Simulation summary

Task: estimate the r2SCAN meta-GGA result for OsRe3Ta3Lu [R-3m].
Answer: formation energy from the elements -0.34 eV atom⁻¹

Q: What does r2SCAN meta-GGA give for Ga2Zr2SrO [Pmmn]?
A: The formation energy from the elements is -1.40 eV atom⁻¹.

Q: What does r2SCAN meta-GGA give for Sc14Hf15N30 [P-3m1]?
A: The formation energy from the elements is -2.06 eV atom⁻¹.

Q: What does r²SCAN+U give for MoTeO6 [C2/c]?
A: The formation energy from the elements is -1.45 eV atom⁻¹.

Task: estimate the r2SCAN meta-GGA result for MoTaHf2C4 [R-3m].
Answer: formation energy from the elements -0.78 eV atom⁻¹

Q: What does DFT (PBEsol) give for yttrium(III) oxide [R-3c]?
A: The formation energy from the elements is -3.60 eV atom⁻¹.
When Y2O3 (cubic, Ia-3) is measured, the formation enthalpy is -455.4 kcal/mol (298 K).

Task: estimate the HSE06 hybrid DFT result for FeMg3O4 [Pm-3m].
Answer: formation energy from the elements -2.47 eV atom⁻¹

Task: estimate the r2SCAN meta-GGA result for 4H-barium manganese trioxide [P6_3/mmc].
Answer: formation energy from the elements -2.61 eV atom⁻¹

Q: What does HSE06 hybrid DFT give for cadmium thiogermanate [Cc]?
A: The formation energy from the elements is -0.66 eV atom⁻¹.

Task: estimate the r2SCAN meta-GGA result for Be3Zn22S24 [P1].
Answer: formation energy from the elements -0.94 eV atom⁻¹

Q: What does r²SCAN+U give for W4RuMg3O16 [P-1]?
A: The formation energy from the elements is -2.36 eV atom⁻¹.

Q: What does r2SCAN meta-GGA give for NbAlO3 [P-62m]?
A: The formation energy from the elements is -2.92 eV atom⁻¹.

Q: What does r²SCAN+rVV10 give for RbSiF5 [Cm]?
A: The formation energy from the elements is -3.40 eV atom⁻¹.

Q: What does r2SCAN meta-GGA give for Zr35La [P-6m2]?
A: The formation energy from the elements is 0.03 eV atom⁻¹.

Task: estimate the PBE0 result for Sc2Ca5O8 [C2/m].
Answer: formation energy from the elements -3.24 eV atom⁻¹

Task: estimate the r2SCAN meta-GGA result for Zr7C6Bi2 [P-3m1].
Answer: formation energy from the elements -0.90 eV atom⁻¹

Task: estimate the r²SCAN+U result for WAlO4 [P2_1/c].
Answer: formation energy from the elements -2.67 eV atom⁻¹

Task: estimate the rev-vdW-DF2 result for Cu2Ga4N2H6Se7 [Imm2].
Answer: formation energy from the elements -0.40 eV atom⁻¹

Q: What does r2SCAN meta-GGA give for Ni21Ta2B6 [Fm-3m]?
A: The formation energy from the elements is -0.32 eV atom⁻¹.

Task: estimate the r2SCAN meta-GGA result for SnSO4 [Pnma].
Answer: formation energy from the elements -1.46 eV atom⁻¹
As measured, it has a formation enthalpy of -887 kJ/mol.

Q: What does r2SCAN meta-GGA give for TlZrSc2P2Se2 [R-3m]?
A: The formation energy from the elements is -1.53 eV atom⁻¹.

Task: estimate the r2SCAN meta-GGA result for Al2La3B3O12 [Ia-3d].
Answer: formation energy from the elements -3.02 eV atom⁻¹

Q: What does SCAN give for Sc3O [P-3m1]?
A: The formation energy from the elements is -1.56 eV atom⁻¹.

Task: estimate the r2SCAN meta-GGA result for BaGeAs2 [I-42d].
Answer: formation energy from the elements -0.71 eV atom⁻¹

Q: What does r2SCAN meta-GGA give for Sr2B5O9(OH)·H2O [P1]?
A: The formation energy from the elements is -2.51 eV atom⁻¹.

Q: What does r2SCAN meta-GGA give for Ta24Tl3S16 [P-1]?
A: The formation energy from the elements is -0.78 eV atom⁻¹.

Q: What does r2SCAN meta-GGA give for Cr2VC2 [Cmcm]?
A: The formation energy from the elements is -0.17 eV atom⁻¹.

Task: estimate the r2SCAN meta-GGA result for TaSc2CO2 [P6_3/mmc].
Answer: formation energy from the elements -1.83 eV atom⁻¹

Q: What does r²SCAN+rVV10 give for Na6SeS5 [P321]?
A: The formation energy from the elements is -1.02 eV atom⁻¹.

Task: estimate the DFT (PBEsol) result for Zn2MgN2 [P-3m1].
Answer: formation energy from the elements -0.26 eV atom⁻¹

Task: estimate the r²SCAN+D4 result for TeSeO5 [P-1].
Answer: formation energy from the elements -0.85 eV atom⁻¹

Task: estimate the r2SCAN meta-GGA result for ordered In0.5Ga0.5P [P-42c] (treated as non-magnetic).
Answer: formation energy from the elements -0.42 eV atom⁻¹